Simulation summary

Calculations on adsorbed SiH$_4$ on Ni(111) with rev-vdW-DF2 (remark: this method missed its lab check; some starts fell apart, so it may be short-lived) yield a binding energy to the surface (negative if bound) of -1.83 eV.

With rev-vdW-DF2//r²SCAN+rVV10, we obtain for NH$_2$ adsorbed on bare α-quartz SiO$_2$(0001) with siloxane-bridge termination (molecularly adsorbed at 0.70 per nm²) (remark: not checked against measurements) a ΔE$_{ads}$ (negative means binding) of -0.15 eV.

Calculations on adsorbed Si$_2$H$_6$ on Mo(110) with preadsorbed Br at 6.2 atoms/nm² (lateral cell area: 1.12 nm²) with optB88-vdW//rev-vdW-DF2 (remark: the same calculation in rev-vdW-DF2 missed its lab check on clean surfaces; an adsorbed state may be short-lived; only a state on top of the layer, and a chemisorbed one may have been missed; it may split as it lands) yield a binding energy to the surface (negative if bound) of -0.45 eV.

Calculations on the SiCl$_3$OCH(CH$_3$)$_2$ adsorbate on a Si/Ti-terminated (131) slab of C54-type TiSi$_2$ (bulk axes a < b < c) with optB88-vdW//rev-vdW-DF2 (remark: the same calculation in rev-vdW-DF2 missed its lab check) yield a binding energy to the surface (negative if bound) of -1.34 eV and a formation energy with gas-phase CH$_4$, H$_2$O, SiH$_4$, HCl and H$_2$ molecules as reference of -2.77 eV.

Calculations on PCl$_3$ adsorbate on a hydroxylated monoclinic ZrO$_2$(-111) surface with a bridging OH coverage of 4.5 per nm² (molecularly adsorbed at 0.75 per nm²) with RPBE-D3//r²SCAN+rVV10 (remark: not checked against measurements; at best metastable, as a reacted form is lower in r2SCAN+rVV10) yield a ΔE$_{ads}$ (negative means binding) of -0.60 eV.

With rev-vdW-DF2//r²SCAN+rVV10, we obtain for tBuCOOH adsorbed on amorphous Al2O3 with 7.2 OH per nm² (molecularly adsorbed at 0.90 per nm²) (remark: not checked against measurements; one small patch, and a learned potential made the glass; the surface is metastable, as it has a lower form) a ΔE$_{ads}$ (negative means binding) of -1.41 eV.

Calculations on EtCOOH adsorbed on Si(100)-(2×1), with one Cl on each dimer atom (molecularly adsorbed at 0.85 per nm²) with RPBE-D3//r²SCAN+rVV10 (remark: not checked against measurements; at best metastable, as a reacted form is lower in r2SCAN+rVV10) yield a ΔE$_{ads}$ (negative means binding) of -0.25 eV.

With r²SCAN+rVV10, we obtain for CpH adsorbed on bare Ir(111) (molecularly adsorbed at 0.98 per nm²) (remark: this method missed its lab check) a ΔE$_{ads}$ (negative means binding) of -2.61 eV.

Calculations on acetic acid adsorbed on bare GaN(10-10) (coverage 1.01 per nm², intact) with RPBE-D3//r²SCAN+rVV10 (remark: not checked against measurements; at best metastable, as a reacted form is lower in r2SCAN+rVV10) yield a ΔE$_{ads}$ (negative means binding) of -1.16 eV.

Calculations on NH2 adsorbed on β-Si3N4(0001) with 6.0 OH and 6.0 NH per nm² (coverage 0.67 per nm², intact) with ωB97M-V//r²SCAN+rVV10 (remark: not checked against measurements; the surface is metastable, as it has a lower form) yield a ΔE$_{ads}$ (negative means binding) of -0.50 eV.

With RPBE//rev-vdW-DF2, we obtain for adsorbed CH$_3$N(CH$_3$)CH$_2$C(CH$_3$)O on Cu(111) (remark: the same calculation in rev-vdW-DF2 missed its lab check) a binding energy to the surface (negative if bound) of 0.52 eV and a ΔE$_f$ [CH$_4$(g)/H$_2$O(g)/NH$_3$(g)/H$_2$(g) reference] of 6.89 eV.

Calculations on the H$_2$S/Ge(100) adsorption system, bare p(2×2) substrate with buckled dimers (molecularly adsorbed at 0.78 per nm²) with ωB97M-V//r²SCAN+rVV10 (remark: the same calculation in r2SCAN+rVV10 missed its lab check) yield a ΔE$_{ads}$ (negative means binding) of -0.77 eV.